PBEsol ΔSCF on r2SCAN+rVV10 geometries gives an N atom (in C6H18N3Sn; bonded to 2 C and Sn; one of 3 alike) of the adsorbed product of the step N-H* + Sn(NMe2)4 → N-Sn(NMe2)3* + HNMe2 on α-cristobalite SiO2(101) with a surface NH2 density of 4.9 nm⁻² (surface concentration Γ = 0.61 nm⁻²) (remark: not checked against measurements; one of several forms of this termination; the surface is metastable, as it has a lower form; the product may have lower forms) a core-level N 1s binding-energy shift (relative to N bonded to 2 C and Sn in gaseous Sn(NMe2)4) of -0.91 eV.
r2SCAN molecular dynamics gives the recoil ejection of F from the surface of hydroxylated monoclinic HfO2(001), with 7.6 bridging OH per nm², then modified (OH replaced by F: 0.9 per nm²) (F atom 0.60 Å below the topmost atom, with 2 F-Hf bonds to the surface, 9.518 eV recoil along the outward surface normal, 1.06 nm² cell, 0 K, single trajectory) (remark: the fragment may still share charge with the slab where its flight was stopped) a magnetic moment within the F's atomic spheres (at 48.25 fs) of 0.00 μB and a magnetic moment within the F's atomic spheres (at 57.25 fs) of 0.20 μB.
PBEsol on HSE06 geometries predicts that the C-La pair (C_O–La_Al) in alpha-Al2O3 (R-3c, #167) (charge +1, spin 1/2, about C1 symmetry, nucleus: Al with 4 O at 1.75 to 2.14 Å and 1 C at 1.94 Å, 1.94 Å from the atom with the most spin) (remark: this charge is never the stable one; the sign means little, as η is near 1) has a quadrupole coupling eQVzz/h of ²⁷Al of -9.57 MHz.
DFT (r2SCAN) predicts that interstitial O at the Σ5 (310)[001] symmetric tilt grain boundary in diamond-cubic Si (most stable site, charge 0, one solute atom per 0.94 nm²) has a shortest O-Si distance from the solute of 1.63 Å and a Voronoi volume of the O solute of 18.9 Å³.
DFT (r2SCAN) predicts that Y at the (530)[001] Σ17 symmetric tilt GB in bcc Mo (solute on the Mo site 2.6 Å away from the interface plane, boundary area of 0.87 nm² per solute atom) (remark: this method missed its lab check) has a segregation energy from a substitutional site in bulk Mo (negative if bound) of 0.03 eV.
hybrid DFT (HSE06) gives O interstitial near the amorphous Al2O3/amorphous In3GaZn2O8 interface (z = 1.3 Å into a-Al2O3 (z = 0 at interface 1), nearest bonded atoms 2 O at q = +2 and 3 Al at q = -2, ε_F = ε_VBM of a-In3GaZn2O8, μ set by molecular O2) (remark: one site in one model; includes a wider rearrangement of the stack; not converged with the cell's size; not checked against measurements) a formation energy (charge 0) of 1.55 eV.
hybrid DFT (HSE06) predicts that the Sc-C pair (Sc_Si–C_i) in 4H-SiC (charge-state-specific ground-state geometry) (remark: not checked against measurements) has a lowest principal value of the elastic dipole (positive if it expands the crystal) (charge 0) of 10.4 eV, a middle principal value of the elastic dipole (positive if it expands the crystal) (charge 0) of 29.1 eV and a highest principal value of the elastic dipole (positive if it expands the crystal) (charge 0) of 45.2 eV.
r2SCAN ΔSCF on r2SCAN+rVV10 geometries gives a Zr atom (in Cl3Zr; bonded to 3 Cl, and to 3 O of the surface) of reacted ZrCl4 (split into Cl3Zr (on Ga and O) and Cl (on Ga)) on pristine (010) facet of β-phase Ga2O3 (surface concentration Γ = 0.73 nm⁻²) (remark: not checked against measurements; the surface is metastable, as it has a lower form; other products may be lower; less sure for a transition metal in a compound) a core-level Zr 3d5/2 binding-energy shift (relative to Zr bonded to 4 Cl in gaseous ZrCl4) of -1.85 eV, an initial-state part of the Zr 3d5/2 shift (relative to Zr bonded to 4 Cl in gaseous ZrCl4) of -0.80 eV and a final-state (screening) part of the Zr 3d5/2 shift (relative to Zr bonded to 4 Cl in gaseous ZrCl4) of -1.05 eV.
r2SCAN+rVV10 on rev-vdW-DF2 geometries gives an ordered monolayer of the alcohol C8H18O (R-OH → RO* + ½ H2, R = octyl) on (100) face of bare copper (grafting density 3.94 molecules/nm², 1 per simulation cell) (remark: not checked against measurements) a reaction energy per molecule (from the uncoated surface and the gas, negative if favourable) of -1.21 eV and a work function of the uncoated surface of 4.66 eV.
r2SCAN+rVV10 predicts that the band of the bend of CH bonded to two C and Ir (mixed with the C-C stretch of CH bonded to two C and Ir; the highest in wavenumber of 6 such; one mode per cell) at the reacting site after the step RuCp2 → Ru(C5H5)* + C5H5* on Ir(111), with a quarter layer of O in fcc hollows (2×2) (1.0 nm² cell) (remark: the product may have lower forms) has a share of the named motion in the band of 49 %.
rev-vdW-DF2 predicts that the reaction Al(hfac)* → Al* + hfac* on Rh(100) (hfac: hexafluoroacetylacetonate) (remark: this method puts whole depositions too far uphill) has a reaction energy (each species adsorbed separately) of 0.38 eV.
CCSD(T)//ωB97X-D3(BJ) predicts that the gas-phase dissociative electron attachment e⁻ + BF3(py) → BF3⁻ + pyridine (py: pyridine) (remark: not checked against measurements) has a thermochemical threshold energy at 0 K of 1.65 eV.
PBEsol on r2SCAN+rVV10 geometries predicts that a Pca2_1 Hf0.5Zr0.5O2(001) ferroelectric capacitor with RuAl(110) top and bottom electrodes in short circuit (8 cation planes thick, ordered alloy, CsCl-type RuAl strained to fit the film, abrupt single-domain model, polarization counted from cubic fluorite, with 1/2 O removed and 1/2 N added for each outermost cation at its top interface) (remark: not checked against measurements; such voltages were far off in lab checks, mostly with the wrong sign) has a built-in voltage (top electron barrier minus bottom, at zero displacement field) of 0.01 V.
LAK on r2SCAN geometries predicts that an O atom (bonded to 3 Ga; 3.74 Å from the defect) at interstitial H (charge +1; as a hydroxyl; nearest metals Ga at 2.4 Å, In at 2.8 Å, Ga at 2.8 Å, In at 3.0 Å and Ga at 3.1 Å) in amorphous In-Ga oxide (In:Ga = 1:2) (remark: such values missed their lab check; a learned potential made the glass) has a quadrupole coupling C_Q of ¹⁷O of 5.78 MHz.
r2SCAN+rVV10 predicts that cleavage along the (0001) plane of GaSe (P63/mmc, #194) (in the beta-GaS crystal structure) (remark: this method missed its lab check; leaves out plastic flow and lattice trapping) has a Griffith mode-I fracture toughness of 0.087 MPa m^0.5.
hybrid DFT (HSE06) gives the W-H pair (W_Hf–H_i) in ordered Hf0.5Zr0.5O2 (Pc, #7) (polar orthorhombic phase, Hf and Zr in alternate (001) planes, charge 0, spin 1/2, about C1 symmetry, nucleus: O with 1 W at 2.12 Å, 2 Zr at 2.16 to 2.30 Å and 1 Hf at 2.26 Å, 2.12 Å from the atom with the most spin) an isotropic ¹⁷O hyperfine coupling a of 1.54 MHz, an axial ¹⁷O hyperfine coupling b (A∥ = a + 2b) of -4.32 MHz, a net spin on the atom (in its Voronoi cell) of 0.036 electrons and a net p spin on the atom (in its PAW sphere) of 0.008 electrons.
BEEF-vdW on rev-vdW-DF2 geometries predicts that an ordered monolayer of the sulfonic acid C6H6O3S (R-SO3H → RSO3* + H*, R = phenyl, H* on a surface anion) on unpassivated (10-10) face of wurtzite ZnO (remark: this kind of calculation missed its lab check) has a packing density with the lowest energy per molecule (out of 2.39, 2.98 and 3.98) of 2.98 molecules/nm².
TASK gives N vacancy close to the GaN(1-100)/Si3N4 interface (GaN side of interface 2, depth 1.6 Å, 4 Ga first neighbours) (remark: one site in one model; the same calculation in HSE06 missed its lab check) a transition level above valence band of GaN (+1/0) of 2.51 eV and a transition level above valence band of GaN (0/-1) of 2.51 eV.
DFT (r2SCAN) gives substitutional Tc in Ge (spin state with total moment 1 μB for defect charge 0 and 0 μB for defect charge -1) (remark: one charge would lose its carrier to a band; this method missed its lab check) a transition level above valence band (0/-1) of -0.07 eV and a transition level below conduction band (0/-1) of 0.52 eV.